DFT results

According to SCAN, B2 silver(I) fluoride ((001) plane strained biaxially by +2%) (remark: doubtful) has a near-Fermi-level density of states (DOS, window half-width ≈ 0.2 eV) of 0.055 states/eV per atom.